Computed values

At the r2SCAN meta-GGA level, an In atom (bonded to 5 O; to 6 O without the defect; 2.33 Å from the defect) at an O vacancy holding two H (charge +2; as one H on metal and a hydroxyl; the missing O was bonded to 2 In and 2 Ga; nearest metals Ga at 1.7 Å, In at 2.3 Å, In at 2.4 Å, Ga at 2.6 Å and In at 3.5 Å) in amorphous phase of In-Ga-Zn-O with 3:2:1 cation stoichiometry (remark: not checked against measurements; a learned potential made the glass; without the cell's charged background, about 0.2 eV higher per unit of positive charge; with the core hole its sign may differ) shows an initial-state In 1s binding-energy shift (relative to its element's mean in the defect-free film) of 0.41 eV and an initial-state In 1s binding-energy shift (relative to the same atom without the defect) of 0.35 eV.